DFT results

PET-OMAD-S (machine-learned potential) gives SrCuSn in P63/mmc (remark: without LO-TO splitting) a highest zone-center phonon of 193 cm⁻¹.
MACE-MPA-0 (machine-learned potential) gives tetragonal Cd₄S₅Sn in No. 139 (remark: without LO-TO splitting) a highest zone-center phonon of 242 cm⁻¹.
PET-OMat-S (machine-learned potential) predicts that tetragonal In₂Ir₂MnPdTi₂ in No. 115 (remark: without LO-TO splitting) has a highest zone-center phonon of 254 cm⁻¹.
PET-MAD-S 1.6 (machine-learned potential) gives monoclinic Mo₃Ti₄ in No. 8 (remark: without LO-TO splitting) a highest zone-center phonon of 264 cm⁻¹.
r2SCAN meta-GGA gives orthorhombic Cl₂Hg₇O₃ in No. 57 (ε_biax = +1% in the (001) plane) (remark: without LO-TO splitting) a highest zone-center phonon of 555 cm⁻¹.
r2SCAN meta-GGA gives RhNi3 in Pmmn (remark: without LO-TO splitting) a highest zone-center phonon of 268 cm⁻¹.
SevenNet-0 (machine-learned potential) gives monoclinic Pd₃Si₄ in No. 12 (remark: without LO-TO splitting) a highest zone-center phonon of 326 cm⁻¹.
r²SCAN+D3(BJ)-ATM gives rhombohedral AlIn₃N₅Sc in No. 160 (remark: without LO-TO splitting) a highest zone-center phonon of 752 cm⁻¹.
SOGGA gives hexagonal KNaRbSb in No. 186 (remark: without LO-TO splitting) a highest zone-center phonon of 151 cm⁻¹.
PET-OMat-S+D3(BJ) (machine-learned potential) gives Ag3CuTl4Te8 in P-4 (remark: without LO-TO splitting) a highest zone-center phonon of 169 cm⁻¹.
PET-OMat-S (machine-learned potential) predicts that monoclinic Al₂TaTi₂W₃ in No. 5 (remark: without LO-TO splitting) has a highest zone-center phonon of 322 cm⁻¹.
EAM (force field) gives tetragonal Co₂NiPd in No. 129 (remark: without LO-TO splitting) a highest zone-center phonon of 303 cm⁻¹.
DFT (PBEsol) predicts that rhombohedral Cd₄HgSTe₄ in No. 160 (remark: without LO-TO splitting) has a highest zone-center phonon of 263 cm⁻¹.
r2SCAN meta-GGA gives AuIn3P2Te2 in P-4m2 (remark: without LO-TO splitting) a highest zone-center phonon of 302 cm⁻¹.
r2SCAN meta-GGA gives CaAuCd3 in I4mm (remark: without LO-TO splitting) a highest zone-center phonon of 156 cm⁻¹.
PET-OMat-S (machine-learned potential) predicts that orthorhombic Al₃Au₅ in No. 65 (remark: doubtful: it relaxed to a cell whose proportions differ from the given one's by over 8%; without LO-TO splitting) has a highest zone-center phonon of 276 cm⁻¹.
rVV10 gives orthorhombic CTe₂ in No. 60 (remark: without LO-TO splitting) a highest zone-center phonon of 1060 cm⁻¹.
MACE-MPA-0 (machine-learned potential) predicts that monoclinic Mg₂Se₅Te in No. 15 (remark: without LO-TO splitting) has a highest zone-center phonon of 246 cm⁻¹.
EAM (force field) gives trigonal CuNi₂Ti₃ in No. 164 (remark: without LO-TO splitting) a highest zone-center phonon of 271 cm⁻¹.
DFT (PBEsol) gives cubic TeTi₃ in No. 223 (remark: without LO-TO splitting) a highest zone-center phonon of 274 cm⁻¹.
rVV10 predicts that C2As2F12N2Te4 in P21/c (at 4 GPa) (remark: without LO-TO splitting) has a highest zone-center phonon of 2287 cm⁻¹.
PET-MAD-S 1.6 (machine-learned potential) gives trigonal Al₃As₅In₃Sb in No. 156 (remark: without LO-TO splitting) a highest zone-center phonon of 374 cm⁻¹.
SevenNet-l3i5 (machine-learned potential) gives orthorhombic In₂PbPd₈Sb₄Sn in No. 65 (remark: without LO-TO splitting) a highest zone-center phonon of 191 cm⁻¹.
DFT (PBEsol) predicts that cubic AgBaSbSr in No. 216 (remark: without LO-TO splitting) has a highest zone-center phonon of 104 cm⁻¹.